Calculated properties

LC-ωPBE-D3(BJ)/SMD//B3LYP-D4 gives the Si-Si bond-breaking attack of OH⁻(aq) on the SiH(SiH3)2-SiH3 cluster model of silicon (6 additional explicit H₂O, etchant at 1 mol L⁻¹, associative reaction path) (remark: this method missed its lab check) a Gibbs free energy of the product complex relative to the separated reactants at 25 °C of -47.4 kJ mol⁻¹.
LC-ωPBE-D3(BJ)/SMD//B3LYP-D4 gives In–P bond cleavage in In(OH)2(H2O)-PH2 (a cluster model of InP) by HF in aqueous solution (1 more explicit water molecule(s), etchant 1 M, mechanism in which the metal first takes up the new group) (remark: this method missed its lab check; includes the metal's uptake of water; the metal may hold too few waters) a Gibbs free energy of the product complex relative to the separated reactants at 25 °C of 4.3 kJ mol⁻¹.
PBE0-D3(BJ)/SMD//B3LYP-D4 gives the oxidation of the Si-Si bond in the silicon cluster model SiF3-SiH2F by H2O2 in aqueous solution (multistep oxidation in 1 M etchant with 3 extra explicit solvent waters) (remark: this method missed its lab check) a Gibbs free energy of the product complex relative to the separated reactants at 25 °C of -545.9 kJ mol⁻¹.
DLPNO-CCSD(T)/CBS//B3LYP-D4 plus ωB97M-V/SMD solvation predicts that the aqueous cleavage of the Ge-O bond of GeH3-OH by F⁻ (3 further explicit waters, etchant at 1 mol/L, associative path) (remark: this method missed its lab check) has a Gibbs free energy of the product complex relative to the separated reactants at 25 °C of 90.2 kJ mol⁻¹.